Calculated properties

| compound | method | transition-state Ta–N bond length for the bond being broken [Å] | magnitude of the TS imaginary frequency with the slab atoms held fixed [cm⁻¹] | net Bader charge on the adsorbate in the activated complex [e] | ZPE correction to the forward barrier [eV] |
|---|---|---|---|---|---|
| the reaction Ta(NH)F4* → TaF4* + NH* on N-terminated ε-TaN(10-11) | rev-vdW-DF2 | 2.59 | 167 | -1.25 | -0.08 |